r²SCAN+rVV10 gives a gain peak (mostly the N-H stretch of hydrogen-bonded NH bonded to two Si) in the infrared difference spectrum (after less before, reacting groups only, field normal to the surface, 20 cm-1 line width) of the step N-HfCl3* + NH3 → N-HfCl2(NH2)* + HCl (earlier: HfCl4 binds at N-H and loses Cl as HCl) on β-Si₃N₄(0001) with 6.0 NH₂/nm² and 6.0 NH/nm² (cell area 1.5 nm²) (remark: not checked against measurements; the product may have lower forms) an IR band strength gained per cell, quoted for a single line with the same peak height of 40 km/mol. r²SCAN+rVV10 gives a gain peak (mostly the N-C stretch of CH3 bonded to N; the lower in wavenumber of 2 such) in the infrared difference spectrum (after less before, reacting groups only, field normal to the surface, 20 cm-1 line width) of the step O-H* + Hf(NEtMe)4 → O-Hf(NEtMe)3* + HNEtMe on germanium (100)-(2×1) surface with one OH group and one hydrogen atom per dimer and the groups lined up on one side of the row (cell area 1.3 nm²) (remark: not checked against measurements; this method's intensities are noisy on Si and Ge, and weak ones by twofold or more; the product may have lower forms) an IR band strength gained per cell, quoted for a single line with the same peak height of 21 km/mol. r²SCAN+rVV10 predicts that a gain peak (mostly the antisymmetric deformation of CH3 bonded to N) in the infrared difference spectrum (after less before, reacting groups only, field normal to the surface, 20 cm-1 line width) of the step Si-H* + Hf(NMe2)4 → Si-Hf(NMe2)3* + HNMe2 on Si0.5Ge0.5(100)-(2×1), with one H on each dimer atom (1.2 nm² cell) (remark: not checked against measurements; this method's intensities are noisy on Si and Ge, and weak ones by twofold or more; one random arrangement of the alloy; the product may have lower forms) has an IR band strength gained per cell, quoted for a single line with the same peak height of 13 km/mol. r²SCAN+rVV10 predicts that a gain peak (mostly the antisymmetric N-H stretch of weakly hydrogen-bonded NH2 bonded to Al) in the infrared difference spectrum (after less before, reacting groups only, field normal to the surface, 20 cm-1 line width) of the step N-H* + MoO2Cl2 → N-MoO2Cl* + HCl on (NH₂ + H)/AlN(101̄0) at full coverage (one NH₂ atop each surface Al, one H atop each surface N) (cell area 0.9 nm²) (remark: not checked against measurements; the product may have lower forms) has an IR band strength gained per cell, quoted for a single line with the same peak height of 4.5 km/mol. r²SCAN+rVV10 predicts that a gain peak (mostly the Si-H stretch of SiH3 bonded to Si) in the infrared difference spectrum (after less before, reacting groups only, field normal to the surface, 20 cm-1 line width) of the step Si2H6(g) → Si2H5* + H* (at two bonded surface atoms (bare Ge and bare Ge)) on otherwise H-terminated Si(110) (cell area 1.3 nm²) (remark: not checked against measurements; this method's intensities are noisy on Si and Ge, and weak ones by twofold or more; the product may have lower forms) has an IR band strength gained per cell, quoted for a single line with the same peak height of 64 km/mol. r²SCAN+rVV10 predicts that a gain peak (mostly the O-H stretch of weakly hydrogen-bonded OH bonded to two Al) in the infrared difference spectrum (after less before, reacting groups only, field normal to the surface, 20 cm-1 line width) of the step O-H* + SiCl4 → O-SiCl3* + HCl on hydroxylated α-Al2O3(0001), with 15.3 bridging OH per nm² (1.4 nm² cell) (remark: not checked against measurements; the product may have lower forms) has an IR band strength gained per cell, quoted for a single line with the same peak height of 90 km/mol. r²SCAN+rVV10 predicts that a gain peak (mostly the antisymmetric deformation of CH3 bonded to C) in the infrared difference spectrum (after less before, reacting groups only, field normal to the surface, 20 cm-1 line width) of the step Hf(NEtMe)4 → Hf(NEtMe)3* + NEtMe* on bare α-quartz SiO2(0001), closed by siloxane bridges (1.4 nm² cell) (remark: not checked against measurements; the product may have lower forms) has an IR band strength gained per cell, quoted for a single line with the same peak height of 15 km/mol. r²SCAN+rVV10 gives a gain peak (mostly the antisymmetric deformation of CH3 bonded to N) in the infrared difference spectrum (after less before, reacting groups only, field normal to the surface, 20 cm-1 line width) of the step Hf(NMe2)4 → Hf(NMe2)3* + NMe2* on bare Ru(0001) (1.0 nm² cell) (remark: not checked against measurements; the product may have lower forms) an IR band strength gained per cell, quoted for a single line with the same peak height of 2.4 km/mol. r²SCAN+rVV10 gives a gain peak (mostly the antisymmetric C-H stretch of CH3 bonded to Si) in the infrared difference spectrum (after less before, reacting groups only, field normal to the surface, 20 cm-1 line width) of the step O-H* + SiMe3(NMe2) → O-SiMe3* + HNMe2 on hydroxylated w-ZnO(0001) with a bridging OH density of 5.6 nm⁻² (cell area 1.1 nm²) (remark: not checked against measurements; the slab has an unscreened polarization field; the product may have lower forms) an IR band strength gained per cell, quoted for a single line with the same peak height of 26 km/mol. r²SCAN+rVV10 predicts that a gain peak (mostly the O-H stretch of weakly hydrogen-bonded OH bonded to two Hf) in the infrared difference spectrum (after less before, reacting groups only, field normal to the surface, 20 cm-1 line width) of the step OH* + aniline → NHPh* + H2O on hydroxylated monoclinic HfO2(-111), with 2.3 terminal OH and 2.3 bridging OH per nm² (1.3 nm² cell) (remark: not checked against measurements; the product may have lower forms) has an IR band strength gained per cell, quoted for a single line with the same peak height of 28 km/mol. r²SCAN+rVV10 predicts that a gain peak (mostly the O-H stretch of weakly hydrogen-bonded OH bonded to Si) in the infrared difference spectrum (after less before, reacting groups only, field normal to the surface, 20 cm-1 line width) of the step O-H* + SiMe3(NMe2) → O-SiMe3* + HNMe2 on OH-terminated 4H-SiC(0001) (one OH per surface Si atom) (cell area 1.0 nm²) (remark: not checked against measurements; an idealized termination; the product may have lower forms) has an IR band strength gained per cell, quoted for a single line with the same peak height of 19 km/mol.